## ZrTa3B4 (Pmm2)
r2SCAN meta-GGA results
elastic stiffness constant C11: 528 GPa
elastic stiffness constant C12: 160 GPa
elastic stiffness constant C13: 147 GPa
elastic stiffness constant C22: 493 GPa
elastic stiffness constant C23: 145 GPa
elastic stiffness constant C33: 443 GPa

## AuScTe2 (P-421m)
r2SCAN+rVV10 results
elastic stiffness constant C11: 80.8 GPa
elastic stiffness constant C12: 44.3 GPa
elastic stiffness constant C13: 48.0 GPa
elastic stiffness constant C33: 79.4 GPa
elastic stiffness constant C44: 30.5 GPa
elastic stiffness constant C66: 47.2 GPa

## monazite-type NdAsO4
r2SCAN meta-GGA results
elastic stiffness constant C46: -8.9 GPa

## SrAs2O4 (C2)
r2SCAN+rVV10 results
remark: elastically unstable
elastic stiffness constant C11: 34.4 GPa
elastic stiffness constant C12: 11.0 GPa
elastic stiffness constant C13: 9.6 GPa
elastic stiffness constant C22: 80.4 GPa
elastic stiffness constant C23: 11.2 GPa
elastic stiffness constant C33: 24.4 GPa